Simulation summary

Within r2SCAN+U, Rb2NiO2 in I4/mmm is found to have a computed E_gap of 2.68 eV.

Within r²SCAN, NaHg2O2I in P6222 is found to have a computed E_gap of 1.86 eV.